Relaxed structures from a DFT study of these cases:
- As on Ga's site with added H near the interface of Al2O3 on cation-terminated In0.5Ga0.5As(001)
- As on Ga's site near the interface of Al2O3 on cation-terminated In0.5Ga0.5As(001)

They can include metastable forms and reference structures, such as a clean host or a free molecule. Learned potentials proposed many of the starting structures, and made any amorphous part.

A periodic cell (Al58As49Ga27H3In28O98, charge -1), relaxed in HSE06:
263
Lattice="11.849 0 0 0 11.7451 0 0.4268 0.5867 31.418" pbc="T T T"
In 6.51 5.644 0.022
In 0.511 0.092 0.092
Ga 9.091 3.126 0.058
O 7.927 10.622 0.103
Ga 2.682 3.308 0.23
In 11.437 6.617 0.265
In 6.177 0.057 0.451
Ga 2.949 9.159 0.845
Ga 8.996 9.287 0.83
As 4.406 4.728 1.515
As 10.289 4.684 1.608
As 7.668 1.815 1.654
As 7.537 7.494 1.707
As 1.705 1.678 1.823
As 1.569 7.466 1.815
As 10.582 10.767 1.894
As 4.478 10.617 1.983
In 0.062 3.213 3.128
In 5.948 3.266 3.086
Ga 8.918 6.079 3.15
Ga 9.047 0.37 3.225
Ga 3.124 6.076 3.191
In 6.03 8.96 3.299
In 0.127 9.109 3.333
Ga 3.067 0.349 3.357
As 1.709 4.625 4.634
As 7.54 4.702 4.618
As 10.341 7.505 4.601
As 7.671 10.53 4.628
As 4.49 1.792 4.714
As 10.339 1.832 4.72
As 4.369 7.58 4.733
As 1.778 10.542 4.749
In 6.052 0.224 6.137
In 0.103 0.256 6.119
Ga 8.939 3.326 6.099
In 0.127 6.126 6.125
Ga 8.997 8.973 6.064
Ga 3.052 3.197 6.172
In 6.005 6.131 6.186
Ga 3.078 9.083 6.243
As 10.424 10.37 7.436
As 7.496 1.938 7.5
As 1.663 1.744 7.638
As 4.399 4.673 7.646
As 10.356 4.693 7.621
As 1.681 7.599 7.649
As 7.59 7.634 7.625
As 4.477 10.541 7.68
H 10.264 1.502 7.862
As 9.291 0.649 8.728
Ga 3.055 0.28 9.088
In 11.967 3.264 9.149
Ga 3.073 6.164 9.097
Ga 8.988 6.172 9.07
In 11.893 9.043 9.102
In 5.969 3.241 9.167
In 6.091 9.128 9.22
As 1.63 10.565 10.538
As 4.429 1.701 10.605
As 1.717 4.739 10.586
As 7.613 4.729 10.574
As 4.428 7.608 10.575
As 10.322 7.585 10.613
As 7.74 10.554 10.602
As 10.405 1.906 10.731
Ga 3.043 3.215 12.009
Ga 2.991 9.061 11.971
In 6.101 11.954 12.015
In 11.904 0.251 12.091
Ga 8.967 3.314 12.104
In 11.939 6.146 12.091
In 6.029 6.172 12.089
Ga 8.868 9.009 12.072
As 4.378 10.52 13.378
As 1.647 1.812 13.496
As 7.605 1.81 13.501
As 4.417 4.656 13.5
As 10.289 10.469 13.509
As 10.362 4.697 13.614
As 1.656 7.658 13.561
As 7.636 7.551 13.655
Ga 3.067 0.28 14.769
Ga 8.99 0.303 14.891
Ga 3.051 6.13 14.933
In 5.971 9.149 14.897
In 5.97 3.195 15.014
In 11.934 3.222 15.103
Ga 9.016 6.077 15.137
In 11.8 9.014 15.068
As 1.597 10.713 16.234
As 4.501 1.484 16.35
As 7.454 10.768 16.314
As 4.495 7.574 16.389
As 10.364 1.604 16.501
As 1.765 4.715 16.494
As 7.627 4.539 16.561
As 10.393 7.464 16.714
Ga 2.897 9.062 17.419
Ga 8.757 9.123 17.51
Ga 3.073 2.924 17.639
In 6.41 6.459 17.8
In 0.413 0.516 18.012
Ga 8.867 2.833 18.015
O 1.537 8.004 18.176
In 6.095 0.403 18.269
In 0.492 6.2 18.295
O 7.38 8.168 18.402
O 1.624 2.137 18.596
O 7.851 1.5 18.938
O 4.342 3.343 18.96
H 9.646 3.706 19.042
O 2.834 10.025 19.103
O 8.761 10.166 19.137
O 3.39 6.028 19.529
O 4.365 0.709 19.61
Al 1.377 8.992 19.602
O 5.743 10.256 19.688
O 0.737 4.641 19.768
Al 4.596 4.847 19.8
O 6.082 5.842 19.796
Al 7.232 9.305 19.763
O 11.533 9.355 19.859
O 11.664 11.779 19.94
Al 1.175 2.976 20.076
Al 10.213 10.647 20.131
Al 4.065 10.798 20.148
O 11.818 6.976 20.482
Al 4.402 2.258 20.577
Al 8.04 1.486 20.751
O 11.498 2.511 20.831
O 6.303 2.22 20.908
Al 3.124 6.822 21.006
O 2.299 8.331 20.96
O 9.603 0.5 21.118
O 2.624 2.946 21.095
O 7.223 8.217 21.201
Al 0.485 5.528 21.25
Al 11.041 8.354 21.346
O 4.782 4.033 21.385
Al 6.226 6.72 21.36
O 9.624 9.55 21.42
O 8.599 3.106 21.505
Al 11.456 0.847 21.616
O 3.222 10.636 21.805
Al 10.327 3.292 21.947
Al 6.742 3.698 21.912
O 7.379 11.943 21.924
O 2.149 5.671 22
O 4.581 6.936 21.99
O 4.338 1.213 22.176
O 10.987 4.918 22.235
O 1.278 0.935 22.385
Al 3.099 4.093 22.436
O 6.962 5.448 22.358
O 9.926 7.4 22.472
Al 8.526 8.56 22.493
O 0.374 9.054 22.532
Al 2.19 9.263 22.473
Al 6.019 1.105 22.605
Al 9.019 11.496 22.797
Al 2.905 12.126 22.813
O 10.905 11.446 23.014
O 11.041 2.34 23.263
O 6.56 2.704 23.358
Al 10.309 6.039 23.49
O 1.638 3.754 23.608
O 2.916 8.109 23.631
O 4.185 4.764 23.698
O 8.581 9.969 23.662
Al 1.062 2.071 23.783
Al 3.837 6.569 23.801
O 7.636 7.695 23.834
Al 11.84 10.231 23.813
O 8.884 1.161 23.945
Al 7.309 5.995 24.043
O 1.821 10.334 24.07
O 8.982 5.188 24.246
O 6.211 0.467 24.373
O 2.827 1.29 24.357
O 11.781 6.366 24.44
Al 7.38 1.774 24.583
Al 1.213 5.115 24.721
O 5.307 6.823 24.733
Al 10.34 1.693 24.909
Al 8.206 8.949 25.09
Al 2.428 8.981 25.09
O 12.121 1.463 25.231
Al 5.066 4.665 25.239
O 6.825 4.797 25.244
O 2.654 5.952 25.245
O 11.055 9.565 25.233
O 6.385 9.557 25.392
O 9.506 7.576 25.551
Al 8.562 4.152 25.719
Al 11.429 7.776 25.703
O 10.266 3.37 25.799
Al 3.729 1.474 25.878
Al 5.425 8.172 25.89
Al 6.121 11.24 25.856
O 7.872 2.526 26.035
O 4.649 3.042 25.961
O 1.273 8.318 26.209
O 3.754 8.766 26.206
O 9.782 0.512 26.278
O 1.062 4.313 26.303
O 4.619 11.826 26.536
O 8.624 9.713 26.679
Al 10.316 10.518 26.689
Al 0.778 1.053 26.829
O 4.547 5.371 26.893
Al 2.643 5.113 27.009
O 11.163 6.572 27.05
O 2.43 1.49 27.116
Al 11.456 3.666 27.093
Al 9.4 6.665 27.053
O 6.596 7.482 27.075
O 12.13 11.184 27.055
O 6.99 12.064 27.207
O 8.726 5.068 27.253
Al 8.492 1.312 27.373
Al 2.631 8.098 27.585
Al 4.869 3.678 27.728
O 11.588 2.066 27.866
O 1.945 6.459 27.974
Al 7.659 8.855 28.021
Al 5.615 6.347 28.117
O 3.121 3.816 28.195
O 10.855 9.459 28.193
Al 12.136 6.208 28.443
O 4.191 7.569 28.391
O 6.085 9.711 28.425
Al 5.454 12.13 28.351
O 4.936 2.109 28.463
O 8.713 2.696 28.518
O 6.258 4.64 28.472
O 8.887 7.485 28.459
Al 0.409 10.401 28.597
Al 7.993 4.25 28.719
O 11.779 4.496 28.681
O 2.002 9.53 28.672
Al 3.109 1.959 28.752
O 9.292 12.094 28.825
O 3.75 11.908 29.133
Al 10.677 1.349 29.244
Al 10.019 8.49 29.445
Al 5.221 8.57 29.41
O 8.476 9.537 29.487
O 6.198 7.119 29.738
O 11.469 7.198 29.668
O 11.823 11.736 29.725
Al 3.062 10.481 29.751
Al 8.116 11.191 29.768
O 6.553 12.039 29.823
O 1.738 2.118 29.9
Al 0.662 3.526 30.014
O 8.312 4.766 30.432
O 10.91 2.661 30.537
O 4.207 9.378 30.563
H 4.144 3.239 30.67
O 1.516 4.639 31.047
O 10.473 8.812 31.164
O 2.185 10.779 31.238
